* isolated In adatom at the A-type step (square microfacet) of Au(111): r2SCAN+rVV10 distance to the nearest Au atom (at the step's foot) 2.83 Å, Bader charge (at the step's foot) 0.65 e, magnitude of its Hirshfeld spin moment (at the step's foot) 0.00 μB